According to PBEsol, La8Zn in I4/mmm has a volume of 31.2 Å³ per atom.

According to PBEsol, orthorhombic Li<sub>2</sub>CuPS<sub>4</sub> in Aem2, orthorhombic has a volume of 18.2 Å³ per atom.